Computed values

r2SCAN meta-GGA predicts that O_i in amorphous InGaZnO$_4$ (site forming a peroxide in charge state 0, one O bonded to Ga (1.94 Å) and In (2.21 Å), the other to In (2.10 Å) and Zn (2.17 Å)) (remark: a learned potential made the glass; not checked against measurements, and a related check on crystals missed; a single hole may be bound too weakly; one site in one model) has a transition level below conduction band (0/-1) of 1.25 eV, a transition level below conduction band (-1/-2) of 0.88 eV, a transition level above valence band (0/-1) of 0.00 eV and a transition level above valence band (-1/-2) of 0.38 eV.